TiN(100), N/Ti-terminated: CH* → C* + H* | rev-vdW-DF2 (remark: this method missed its lab check) | reaction barrier measured from the adsorbed reactant 1.47 eV